When the hexagonal LaCl3 (0001) surface (P6_3/m) (film 10.8 angstroms in thickness) is calculated with PBE (remark: doubtful: it includes the strain energy of another functional's geometry), the surface formation energy is 0.33 J/m^2.

When the (010) surface of Ge5STe4 (Cm) (6.1 Å film) is calculated with PBE (remark: doubtful: it includes the strain energy of another functional's geometry), the surface formation energy is 0.30 J/m^2.

We ran MACE-MPA-0 (machine-learned potential) on the ordered Ta0.5Nb0.5N (11-20) surface (P-6m2) (film 7.4 angstroms in thickness) and found that its surface formation energy is 2.00 J/m^2.

We ran r2SCAN on the RuNiGe2 (001) surface (P2_1/m) (film 18.9 angstroms in thickness) (remark: doubtful: it includes the strain energy of another functional's geometry) and found that its surface formation energy is 1.65 J/m^2.

When the MnP-type VAs (001) surface (film 12.5 angstroms in thickness) is calculated with PET-OMAD-S (machine-learned potential), the surface formation energy is 1.84 J/m^2.

We ran PET-OMat-S (machine-learned potential) on the (11-20) surface of CuPt-ordered InGaAs2 (R3m) (4.2 Å film) and found that its surface formation energy is 0.37 J/m^2.

When the MnSbS2Br (010) surface (C2/m) (film 5.7 angstroms in thickness) is calculated with PET-OMat-S (machine-learned potential), the surface formation energy is 0.46 J/m^2.

We ran PET-OMat-S+D3(BJ) (machine-learned potential) on the (11-20) surface of Hg4ZnTe5 (R3m) (4.5 Å film) and found that its surface formation energy is 0.25 J/m^2.

We ran SevenNet-0 (machine-learned potential) on the Co2NiSi6 (100) surface (Immm) (film 5.7 angstroms in thickness) and found that its surface formation energy is 1.01 J/m^2.

When the (001) surface of wilkmanite (Ni3Se4) (C2/m) (15.8 Å film) is calculated with BLYP (remark: doubtful: it includes the strain energy of another functional's geometry), the surface formation energy is 0.71 J/m^2.

We ran AM05 on the Ba2ScCAs (11-20) surface (P-6m2) (film 6.3 angstroms in thickness) (remark: doubtful: it includes the strain energy of another functional's geometry) and found that its surface formation energy is 0.44 J/m^2.

We ran PBE on the (100) surface of LaPt2GeSi (P4/nmm) (8.7 Å film) and found that its surface formation energy is 1.09 J/m^2.

When the ordered AlAs0.5Sb0.5 (11-20) surface (P3m1) (film 8.4 angstroms in thickness) is calculated with PBEsol, the surface formation energy is 0.57 J/m^2.

When the PtSeTe (11-20) surface (P3m1) (film 3.9 angstroms in thickness) is calculated with PBEsol, the surface formation energy is 0.72 J/m^2.

We ran PET-OMAD-S (machine-learned potential) on the (100) surface of W5Mo2 (Fmmm) (6.4 Å film) and found that its surface formation energy is 4.01 J/m^2.

We ran LDA on the ordered ZnSe0.5Te0.5 (11-20) surface (P3m1) (film 4.1 angstroms in thickness) and found that its surface formation energy is 0.34 J/m^2.

We ran PBE on the MnFe (110) surface (P4/mmm) (film 8.6 angstroms in thickness) (remark: doubtful: it includes the strain energy of another functional's geometry) and found that its surface formation energy is 3.37 J/m^2.

When the rock-salt PbSe (001) surface (film 18.5 angstroms in thickness) is calculated with WC, the surface formation energy is 0.24 J/m^2.

When the (001) facet of karrooite (MgTi2O5) (Cmcm) (film 5.0 angstroms in thickness) is calculated with PBEsol, the surface formation energy is 1.36 J/m^2.

When the (10-10) surface of PtAu (R-3m) (6.5 Å film) is calculated with r2SCAN (remark: doubtful: it includes the strain energy of another functional's geometry), the surface formation energy is 1.39 J/m^2.

When the Zn3SeTe2 (11-20) surface (P3m1) (film 8.4 angstroms in thickness) is calculated with PET-MAD-S 1.6 (machine-learned potential), the surface formation energy is 0.34 J/m^2.

When the LaAu (010) surface (Cmcm) (film 17.0 angstroms in thickness) is calculated with revPBE, the surface formation energy is 0.86 J/m^2.

When the NbAs2 (100) surface (C2/m) (film 12.2 angstroms in thickness) is calculated with PBEsol, the surface formation energy is 1.67 J/m^2.

We ran PBE on the (110) surface of B2 FeRh (Pm-3m) (12.8 Å film) and found that its surface formation energy is 1.91 J/m^2.

When the (311) surface of Ni (Fm-3m) (8.3 Å film) is calculated with PBE (remark: doubtful: it includes the strain energy of another functional's geometry), the surface formation energy is 2.77 J/m^2. When Ni (Fm-3m) is measured, the mean surface energy is 2.3 J/m².

We ran r2SCAN on the ReFe3 (10-10) surface (P6_3/mmc) (film 8.7 angstroms in thickness) (remark: doubtful) and found that its surface formation energy is 3.66 J/m^2.

We ran PBE+D3 on the ordered Sn0.5Si0.5O2 (001) surface (P-42_1m) (film 11.9 angstroms in thickness) (remark: doubtful: it includes the strain energy of another functional's geometry) and found that its surface formation energy is 2.49 J/m^2.

We ran PBE on the ordered W0.5Mo0.5N (11-20) surface (P-6m2) (film 8.5 angstroms in thickness) (remark: doubtful: it includes the strain energy of another functional's geometry) and found that its surface formation energy is 1.75 J/m^2.

We ran r2SCAN on the (100) surface of Mg4ZnS5 (C2/m) (5.3 Å film) (remark: doubtful: it includes the strain energy of another functional's geometry) and found that its surface formation energy is 1.12 J/m^2.

When the (001) surface of θ-CuGa2 (P4/mmm) (11.5 Å film) is calculated with PBE (remark: doubtful: it includes the strain energy of another functional's geometry), the surface formation energy is 0.79 J/m^2.

When the PdNiGeSi (001) surface (P2_1) (film 5.6 angstroms in thickness) is calculated with PBEsol, the surface formation energy is 1.05 J/m^2.

We ran PBEsol on the BaSnS2 (010) surface (P2_1/c) (film 6.0 angstroms in thickness) and found that its surface formation energy is 0.23 J/m^2.